{"compound": "Sm3Ni6Ga2", "space_group": "Im-3m, No. 229", "method": "r²SCAN", "Ga quadrupolar coupling constant CQ (absolute value) [MHz]": 14.6, "max. NQR freq. (Ga) [MHz]": 7.28}
{"compound": "ZrCoGe", "space_group": "P-62m, No. 189", "method": "r²SCAN", "Co quadrupolar coupling constant CQ (absolute value) [MHz]": 15.5, "max. NQR freq. (Co) [MHz]": 3.30}